A freestanding 1.19 nm thick membrane with (101) surface orientation, made of moly disilicide (MoSi₂) (I4/mmm) (atomic layers: 12, termination: Si on Mo (both surfaces), as-cut outer layer spacing: 0.99 Å, adsorbate: Cl (ordered, top surface), coverage: 7.4 atoms/nm²) was studied in r2SCAN meta-GGA, where its height of Cl above the film's highest atom equals 1.60 Å, its shortest distance from adsorbed Cl to Si equals 2.13 Å and its shortest distance from adsorbed Cl to Mo equals 2.63 Å. A free-standing 1.19 nm thick (111) film of Ag (Fm-3m) (5 atomic layers, with 6.9 Cl atoms/nm² adsorbed in an ordered layer on the top face) was studied in r2SCAN meta-GGA, where its height of Cl above the film's highest atom equals 1.93 Å and its shortest distance from adsorbed Cl to Ag equals 2.51 Å.